DFT results

r2SCAN gives C4 Os1 Sc3 in Immm a small-sphere absorption in water over the 400–700 nm range of 12 μm²/μm³ and a small-sphere absorption in water over the 700–1350 nm range of 4.5 μm²/μm³.

r2SCAN gives Cu3Si in Cmmm a small-sphere absorption in water over the 400–700 nm range of 15 μm²/μm³ and a small-sphere absorption in water over the 700–1350 nm range of 4.0 μm²/μm³.